Simulation summary

- interstitial F in amorphous In-Ga-Zn oxide (In:Ga:Zn = 2:2:1), at a site where it rests at charge -1 as a fluoride ion, with F bonded to In at 2.19 Å, In at 2.23 Å, In at 2.46 Å, Fermi level at the conduction band minimum, against ½F2: DD-PBE0 (remark: a learned potential made the glass; not checked against measurements; one site in one model) formation energy (charge -1) -3.63 eV